Calculated properties

## KAuF4 (I4/mcm)
r²SCAN results
K0: 28 GPa

## MgFePt6 (Fm-3m)
r²SCAN results
K0: 230 GPa

## Mg2TeO5 (C2/c)
diffusion Monte Carlo on cohesion (with LDA's fixed nodes, against r²SCAN) results
change in cohesive energy on going from DFT to diffusion QMC: -0.21 eV/atom

## InNbO4 (P2/c)
HSE results
calculated Eg (direct): 4.94 eV

## C6F8 (P21/c, No. 14), (102) slab
r²SCAN+D4 results
surface energy per unit area: 0.1 J/m2

## CaFe2O4-type Ti2NaO4, (100) slab
r²SCAN results
work function: 2.1 eV

## BiAuPd4 (P4/mmm, No. 123)
the RPA on the bulk modulus (on r²SCAN's orbitals) results
RPA bulk modulus: 155.6 GPa

## ZnCrO5P (C2/c, No. 15)
HSE results
heat of formation: -2.2 eV/atom